Computed values

polar orthorhombic hafnium(IV) oxide (Pca21), oxygen–hafnium divacancy | r2SCAN (remark: the host may rearrange around v_Hf–v_O(+1); the host may rearrange around v_Hf(-1); v_Hf can rearrange into a lower defect) | binding energy (positive if they attract) (v_Hf(-1) + v_O(+2) → v_Hf–v_O(+1)): 1.72 eV
diamond cubic elemental silicon, Sn at a substitutional site adjacent to Sn at a substitutional site | HSE06 | binding energy (positive if they attract) (Sn_Si(0) + Sn_Si(0) → Sn_Si–Sn_Si(0)): -0.09 eV
2H-aluminium nitride, missing N atom adjacent to a C-on-N substitution | HSE06 | binding energy (positive if they attract) (C_N(0) + v_N(+3) → C_N–v_N(+3)): 0.39 eV | binding energy (positive if they attract) (C_N(0) + v_N(+2) → C_N–v_N(+2)): 1.08 eV | binding energy (positive if they attract) (C_N(0) + v_N(+1) → C_N–v_N(+1)): 0.58 eV | binding energy (positive if they attract) (C_N(-1) + v_N(+1) → C_N–v_N(0)): 0.77 eV | binding energy (positive if they attract) (C_N(-1) + v_N(0) → C_N–v_N(-1)): 0.33 eV | binding energy (positive if they attract) (C_N(-1) + v_N(-1) → C_N–v_N(-2)): -0.07 eV
hexagonal gallium mononitride, H interstitial adjacent to a C-on-Ga substitution | HSE06 | binding energy (positive if they attract) (Fermi level at the valence band's top): 1.53 eV | binding energy (positive if they attract) (Fermi level at mid-gap): 1.69 eV | binding energy (positive if they attract) (Fermi level at the conduction band's bottom): 2.93 eV | binding energy (positive if they attract) (between neutral defects): 3.67 eV
zinc-blende GaAs (F-43m), Mg on Ga's site next to Zn on Ga's site | HSE06 (remark: Mg_Ga–Zn_Ga(-1) may not be converged) | binding energy (positive if they attract) (Mg_Ga(-1) + Zn_Ga(-1) + h⁺ → Mg_Ga–Zn_Ga(-1)): -0.02 eV
theta-aluminum(III) oxide, missing O atom adjacent to a F-on-O substitution | r2SCAN | binding energy (positive if they attract) (F_O(+1) + v_O(+2) → F_O–v_O(+3)): -0.74 eV | binding energy (positive if they attract) (F_O(+1) + v_O(0) → F_O–v_O(+1)): 0.25 eV | binding energy (positive if they attract) (F_O(0) + v_O(0) → F_O–v_O(0)): 0.82 eV | binding energy (positive if they attract) (F_O(-1) + v_O(0) → F_O–v_O(-1)): 0.78 eV
4H-carborundum (P63mc), missing C atom adjacent to a Ge-on-Si substitution | HSE06 | binding energy (positive if they attract) (Ge_Si(0) + v_C(+2) → Ge_Si–v_C(+2)): 0.49 eV | binding energy (positive if they attract) (Ge_Si(0) + v_C(+1) → Ge_Si–v_C(+1)): 0.51 eV | binding energy (positive if they attract) (Ge_Si(0) + v_C(0) → Ge_Si–v_C(0)): 0.55 eV | binding energy (positive if they attract) (Ge_Si(0) + v_C(-1) → Ge_Si–v_C(-1)): 0.59 eV | binding energy (positive if they attract) (Ge_Si(0) + v_C(-2) → Ge_Si–v_C(-2)): 0.62 eV
β-gallium sesquioxide (C2/m), H interstitial adjacent to a F-on-O substitution | HSE06 | binding energy (positive if they attract) (Fermi level at the host's own trapped hole's level): -0.34 eV | binding energy (positive if they attract) (Fermi level at mid-gap): -0.34 eV | binding energy (positive if they attract) (Fermi level at the conduction band's bottom): 0.35 eV | binding energy (positive if they attract) (between neutral defects): 0.35 eV
wurtzite zinc monoxide (P63mc), zinc–oxygen divacancy | HSE06 | binding energy (positive if they attract) (Fermi level at the valence band's top): 1.01 eV | binding energy (positive if they attract) (Fermi level at mid-gap): 2.71 eV | binding energy (positive if they attract) (Fermi level at the conduction band's bottom): 0.91 eV | binding energy (positive if they attract) (between neutral defects): 4.14 eV
monoclinic zirconium(IV) oxide (P21/c), Mg-on-Zr substitution adjacent to a La-on-Zr substitution | HSE06 (remark: the host may rearrange around La_Zr–Mg_Zr(0)) | binding energy (positive if they attract) (between neutral defects): 1.07 eV
HfZrO4 (Pc), La on Hf's site next to Ti on Hf's site, an ordered alloy | HSE06 (remark: the host may rearrange around La_Hf–Ti_Hf(+1); the host may rearrange around La_Hf(+1)) | binding energy (positive if they attract) (La_Hf(+1) + Ti_Hf(0) → La_Hf–Ti_Hf(+1)): 0.34 eV
α-quartz SiO2 (P3221), C on O's site next to F on O's site | r2SCAN (remark: C_O–F_O(+1) has rearranged away from the named sites) | binding energy (positive if they attract) (C_O(0) + F_O(+1) → C_O–F_O(+1)): 0.57 eV
InGaZnO4 (indium gallium zinc oxide) (P2/m), missing Zn atom adjacent to an Al-on-Ga substitution, long-range-ordered alloy | HSE06 (remark: Al_Ga–v_Zn can rearrange into a lower defect) | binding energy (positive if they attract) (Al_Ga(0) + v_Zn(-2) → Al_Ga–v_Zn(-2)): 0.06 eV
zinc-blende Si0.5Ge0.5 (F-43m), H interstitial adjacent to a missing Ge atom, long-range-ordered alloy | HSE06 (remark: v_Ge–H_i(0) can rearrange into a lower defect; v_Ge(0) can rearrange into a lower defect) | binding energy (positive if they attract) (Fermi level at the valence band's top): 1.77 eV | binding energy (positive if they attract) (between neutral defects): 2.57 eV